compound, theory, remark, electron barrier from the first layer into the second [eV]
"PbTiO3/KTaO3 heterojunction, coherently strained to (001)-oriented PbTiO3", a dielectric-dependent hybrid with spin–orbit coupling, this method failed a lab check: barrier for electrons, 0.113